MoSi6VW in Fmm2, neutral W on the Si site (W(Si)) (next to 3 Mo, 5 Si, 1 V and 1 W), supercell size: 27 atoms, reference: pure elements by PET-OMat-S (machine-learned potential) => formation energy 2.52 eV
AuIn4 in I4/mmm, neutral missing In atom (V(In)) (12-fold site), 25-atom host supercell, In-rich regime by r²SCAN+SOC (remark: doubtful: it includes the strain energy of another functional's geometry) => formation energy 0.10 eV
Al3AsSb2 in Cm, neutral As-on-Sb antisite, 30-atom cell, from the pure elements by r2SCAN => formation energy -0.62 eV
ordered Ta0.6Nb0.4C in C2/m, neutral N in an interstitial position (N(i)), supercell size: 30 atoms, reference: pure elements by PBEsol => formation energy 3.69 eV